Simulation summary

With DD-PBE0 on HSE06 geometries, we obtain for Ga on Al's site next to a vacancy of Al in alpha-Al2O3 (R-3c) (charge -1, spin 1, about C1 symmetry) a net spin on all the Al atoms of -0.04 electrons, a net spin on all the Ga atoms of 0.00 electrons and a net spin on all the O atoms of 2.04 electrons. With r2SCAN on HSE06 geometries, we obtain for V_Al–Ga_Al in 2H-aluminum nitride (charge -1, spin 1, about C1 symmetry) a net spin on all the Al atoms of 0.00 electrons, a net spin on all the Ga atoms of 0.00 electrons and a net spin on all the N atoms of 2.00 electrons.